With TASK, we obtain for interstitially incorporated H close to where the SiO₂ film meets the Si(001) substrate in model 2 (1.2 Å into the Si from interface 1, bonded to 2 Si at charge +1, bonded to 1 O at charge -1) (remark: one site in one model; shallow levels aren't counted; the H stays a proton, with its electrons on the stack's own atoms) a stable charge state q for EF = EV (Si) of 1 e and a stable charge state at the Si CBM of -1 e.